Calculated properties

crystal & space group & system & functional & remark & result \\
\hline
orthorhombic SrBiO2Cl & Cmcm & calculated at 600 K & DFT (r2SCAN) & - & heat-carrier mean free path (median) 4.3 nm; median group velocity vg of the heat carriers 2.2 km s⁻¹; κ-weighted median phonon relaxation time 2.6 ps \\
tetragonal TiCoGa5 & P4/mmm & - & DFT (r2SCAN) & - & maximum phonon energy 38 meV \\
AgCuF6 & P312 & at 600 K & DFT (r2SCAN) & - & size of cubic forces relative to harmonic forces in per cent for classical thermal motion 29; 100 × τ_4ph⁻¹/τ_total⁻¹ for heat-carrying modes 15; percentage contribution of tunneling to thermal conductivity 9 \\
trigonal W2MoS6 & P3m1 & mobile electrons & HSE06 + SOC & - & Seebeck coefficient α for a doping density of 1e+18/cm³ at 600 K -580 μV/K; Seebeck coefficient α for a doping density of 1e+19/cm³ at 600 K -383 μV/K; Seebeck coefficient α for a doping density of 1e+20/cm³ at 600 K -198 μV/K; Seebeck coefficient α for a doping density of 1e+21/cm³ at 600 K -99 μV/K \\
tetragonal NaCuTe & P4/nmm & - & DFT (r2SCAN) & has imaginary modes; without LO-TO splitting & maximum zone-center phonon frequency (no LO-TO splitting) 166 cm^-1 \\
orthorhombic BaAu2SnSe4 & I222 & - & r2SCAN+rVV10 and r2SCAN & - & frequency of the most intense Raman mode 179 cm^-1; area fraction of the most intense Raman line in per cent 44; Raman efficiency of the strongest peak 11000 ×10⁻⁹ per cm per sr; combined scattering efficiency of all Raman-active modes 24000 ×10⁻⁹ per cm per sr; average electronic dielectric constant 7.44 \\
Cu2MgSiTe3S & Cm & - & r2SCAN+rVV10 & - & ΔEf -0.4 eV/atom \\
monoclinic Bi10Mo3O24 & C2 & - & DFT (r2SCAN) & signs depend on the cell's orientation & d34 1.2 pC/N; d36 -5.6 pC/N \\